Within PBEsol, Fe2AsBr (P-6m2) (at 5 GPa) is found to have a magnetic moment of 0.93 μ_B/atom.
Within SevenNet-l3i5 (machine-learned potential), zinc tin oxide (ZnSnO₃) (R32) (started as R32) is found to have an elastic stiffness constant C44 of 45.06 GPa, a Poisson's ratio (Voigt–Reuss–Hill average) of 0.355, an isotropic aggregate V_P of 5.776 km s⁻¹, an isotropic aggregate V_S of 2.741 km s⁻¹ and a θ_D^el of 401.9 K.
the Co-In-Cu compound CoIn₃Cu₂ (P4mm) (at 1.5 GPa) was studied in PET-OMat-S (machine-learned potential), where its atomic volume equals 17.8 Å³ per atom.
Within PBEsol, ordered Hf₀.₇₅Zr₀.₂₅ (Pmm2) (+1.2% biaxial strain in the (010) plane) is found to have a maximum first-shell bond length around hafnium of 3.217 Å and a perpendicular strain ε_⊥ along the (010) normal of -0.870 %.
Within PBE, the Mn-Pt-Ni compound Mn₄PtNi₅ (P4/mmm) is found to have a magnetic moment of 1.71 μ_B/atom.
W2MoReS8 (Imm2) was studied in LDA (remark: doubtful: it includes the strain energy of another functional's geometry), where its ΔE_f equals -0.90 eV per atom.
BaCa2Sb2 (P-3m1) was studied in LDA, where its static dielectric constant equals 14.6.
rubidium gold selenide (RbAu₃Se₂) (P3̄m1) was studied in PBE, where its calculated band-gap energy equals 1.74 eV.